First-principles data

Q: What does r²SCAN-D4//ωB97X-D3(BJ) give for the gas-phase ion-pair formation e⁻ + NMe2 → MeN=CH2⁺ + H⁻ + e⁻ (parent molecule: dimethylaminyl radical) (remark: not checked against measurements)?
A: The 0 K thermochemical threshold energy is 9.70 eV.

Task: estimate the r²SCAN-D4//ωB97X-D3(BJ) result for the gas-phase dissociative electron attachment e⁻ + SbH2(SMe) → SbH2⁻ + SMe (remark: not checked against measurements).
Answer: 0 K thermochemical threshold energy 0.99 eV

Task: estimate the r²SCAN-D4//ωB97X-D3(BJ) result for the gas-phase dissociative electron attachment e⁻ + NH2F → NHF⁻ (as loosely held pieces) + H (remark: not checked against measurements).
Answer: 0 K thermochemical threshold energy 2.46 eV

Task: estimate the B2GP-PLYP-D3(BJ)//ωB97X-D3(BJ) result for the gas-phase dissociative ionization e⁻ + GeH(NMe2)2 → Ge(NMe2)2⁺ + H + 2 e⁻ (remark: not checked against measurements).
Answer: 0 K thermochemical threshold energy 8.56 eV

Task: estimate the B2GP-PLYP-D3(BJ)//ωB97X-D3(BJ) result for electron-impact ion-pair formation from gas-phase RuH(CO)₄ producing RuH(CO)₃⁻ and CO⁺ (remark: not checked against measurements).
Answer: 0 K thermochemical threshold energy 12.98 eV

Q: What does CCSD(T)//ωB97X-D3(BJ) give for the gas-phase dissociative ionization e⁻ + La(NH2) → La⁺ + NH2 + 2 e⁻ (remark: not checked against measurements; an atom's spin-orbit lowering may be too small)?
A: The 0 K thermochemical threshold energy is 9.75 eV.

Q: What does PBE0-D3(BJ)//ωB97X-D3(BJ) give for the gas-phase ion-pair formation e⁻ + ScCl2(OiPr) → ScCl2⁻ + OiPr⁺ (rearranged) + e⁻ (remark: not checked against measurements)?
A: The 0 K thermochemical threshold energy is 9.23 eV.

Q: What does PBE0-D3(BJ)//ωB97X-D3(BJ) give for the gas-phase dissociative electron attachment e⁻ + SiEt4 → SiEt3 + C2H5⁻ (remark: not checked against measurements)?
A: The 0 K thermochemical threshold energy is 3.97 eV.

Q: What does r²SCAN-D4//ωB97X-D3(BJ) give for the gas-phase dissociative ionization e⁻ + Ru(dmbd)(CO)2 → Ru(CO)2⁺ + dmbd + 2 e⁻ (dmbd: 2,3-dimethylbutadiene) (remark: not checked against measurements)?
A: The 0 K thermochemical threshold energy is 10.45 eV.

Q: What does PBE0-D3(BJ)//ωB97X-D3(BJ) give for dissociative attachment of a free electron to an isolated SrS molecule producing Sr and S⁻ (remark: not checked against measurements)?
A: The 0 K thermochemical threshold energy is 1.59 eV.

Task: estimate the r²SCAN-D4//ωB97X-D3(BJ) result for the gas-phase dissociative ionization e⁻ + n-C6H14 → nPr⁺ (rearranged) + nPr + 2 e⁻ (parent molecule: hexane).
Answer: 0 K thermochemical threshold energy 10.57 eV

Q: What does CCSD(T)//ωB97X-D3(BJ) give for the gas-phase dissociative electron attachment e⁻ + SnH2(OMe) → SnH2 + OCH3⁻ (remark: not checked against measurements)?
A: The 0 K thermochemical threshold energy is 0.66 eV.

Task: estimate the ωB97M-V//ωB97X-D3(BJ) result for the gas-phase dissociative electron attachment e⁻ + VO(OiPr)2 → V(OiPr)2 + O⁻ (remark: not checked against measurements).
Answer: 0 K thermochemical threshold energy 4.32 eV

Task: estimate the B2GP-PLYP-D3(BJ)//ωB97X-D3(BJ) result for electron-impact ion-pair formation from gas-phase Ni(N₂) giving N₂⁺ + Ni⁻ (remark: not checked against measurements).
Answer: 0 K thermochemical threshold energy 16.04 eV

Task: estimate the CCSD(T)//ωB97X-D3(BJ) result for the gas-phase dissociative ionization e⁻ + SiCpCl2 → SiCl2⁺ + Cp + 2 e⁻ (remark: not checked against measurements).
Answer: 0 K thermochemical threshold energy 10.92 eV

Q: What does PBE0-D3(BJ)//ωB97X-D3(BJ) give for the gas-phase dissociative electron attachment e⁻ + ReF4 → ReF3⁻ + F (remark: not checked against measurements)?
A: The 0 K thermochemical threshold energy is 2.84 eV.

Task: estimate the B2GP-PLYP-D3(BJ)//ωB97X-D3(BJ) result for the gas-phase ion-pair formation e⁻ + Zr(CF3)(OMe)3 → Zr(OMe)3⁺ + CF3⁻ + e⁻ (remark: not checked against measurements).
Answer: 0 K thermochemical threshold energy 7.41 eV

Task: estimate the CCSD(T)//ωB97X-D3(BJ) result for dissociative electron capture by gaseous SiH(NCO) to form the SiH⁻ anion and neutral NCO (remark: not checked against measurements).
Answer: 0 K thermochemical threshold energy 3.45 eV

Task: estimate the r²SCAN-D4//ωB97X-D3(BJ) result for the gas-phase dissociative ionization e⁻ + MgCl(OtBu) → Mg(OtBu) + Cl⁺ + 2 e⁻ (remark: not checked against measurements).
Answer: 0 K thermochemical threshold energy 17.75 eV

Q: What does ωB97M-V//ωB97X-D3(BJ) give for the gas-phase dissociative electron attachment e⁻ + MoCp2(NH2) → MoCp2⁻ + NH2 (remark: not checked against measurements)?
A: The 0 K thermochemical threshold energy is 1.88 eV.

Q: What does r²SCAN-D4//ωB97X-D3(BJ) give for the gas-phase dissociative ionization e⁻ + Si(vinyl)Cl3 → SiCl3 + C2H3⁺ + 2 e⁻ (remark: not checked against measurements)?
A: The 0 K thermochemical threshold energy is 12.69 eV.

Q: What does ωB97M-V//ωB97X-D3(BJ) give for the gas-phase dissociative ionization e⁻ + NiCl2(SMe2) → NiCl2⁺ + Me2S + 2 e⁻ (remark: not checked against measurements; a ground state's spin is unsure; spin-contaminated)?
A: The 0 K thermochemical threshold energy is 12.48 eV.

Task: estimate the CCSD(T)//ωB97X-D3(BJ) result for the gas-phase dissociative electron attachment e⁻ + AlHF2 → AlF2 + H⁻ (remark: not checked against measurements).
Answer: 0 K thermochemical threshold energy 2.94 eV

Q: What does r²SCAN-D4//ωB97X-D3(BJ) give for the gas-phase dissociative electron attachment e⁻ + InMe(SH) → In(SH)⁻ + CH3 (remark: not checked against measurements)?
A: The 0 K thermochemical threshold energy is 0.23 eV.

Q: What does ωB97M-V//ωB97X-D3(BJ) give for the gas-phase dissociative electron attachment e⁻ + NiCl2(OMe2) → NiCl2⁻ + Me2O (remark: not checked against measurements)?
A: The 0 K thermochemical threshold energy is -2.05 eV.

Task: estimate the PBE0-D3(BJ)//ωB97X-D3(BJ) result for electron-impact cracking of HfFCl₂ gas to HfCl₂⁺ + F + 2e⁻ (remark: not checked against measurements).
Answer: 0 K thermochemical threshold energy 14.16 eV

Task: estimate the B2GP-PLYP-D3(BJ)//ωB97X-D3(BJ) result for the formation of the SnClI₂⁺/I⁻ ion pair in electron collisions with free SnClI₃ molecules (remark: not checked against measurements).
Answer: 0 K thermochemical threshold energy 7.35 eV

Q: What does B2GP-PLYP-D3(BJ)//ωB97X-D3(BJ) give for the gas-phase dissociative electron attachment e⁻ + CClBr2I → CBr2I + Cl⁻ (remark: not checked against measurements)?
A: The 0 K thermochemical threshold energy is -0.69 eV.

Task: estimate the r²SCAN-D4//ωB97X-D3(BJ) result for the gas-phase dissociative ionization e⁻ + NbF2Cl3 → NbF2Cl2⁺ + Cl + 2 e⁻ (remark: not checked against measurements).
Answer: 0 K thermochemical threshold energy 11.32 eV

Task: estimate the r²SCAN-D4//ωB97X-D3(BJ) result for dissociative electron capture by gaseous SiH₂(OSiH₃) to form the SiH₂⁻ anion and neutral SiH₃O (remark: not checked against measurements).
Answer: 0 K thermochemical threshold energy 3.23 eV

Q: What does r²SCAN-D4//ωB97X-D3(BJ) give for gas-phase W(NH₂)⁺ production via e⁻ + W(NH₂)₂ → W(NH₂)⁺ + NH₂ + 2e⁻ (remark: not checked against measurements; a ground state's spin is unsure)?
A: The 0 K thermochemical threshold energy is 10.68 eV.

Task: estimate the PBE0-D3(BJ)//ωB97X-D3(BJ) result for the gas-phase dissociative electron attachment e⁻ + InH2(OMe) → InH(OMe) + H⁻ (remark: not checked against measurements).
Answer: 0 K thermochemical threshold energy 2.22 eV